First-principles data

| Formula | Case | Theory | Remark | Total energy minus the energies of bulk rutile (P42/mnm) and isolated H2O at 0 K [meV per cation] | Energy of the parent bulk crystal relative to bulk rutile (P42/mnm) [meV per cation] |
|---|---|---|---|---|---|
| freestanding anatase (I41/amd) TiO2 (112) slab with 6 cation layers | 29 Å² surface cell, 4 H2O added to each of the top and bottom faces | r2SCAN on r2SCAN+rVV10 geometries | not checked against measurements; these methods wrongly put other TiO2 phases below rutile | -317.9 | -42.5 |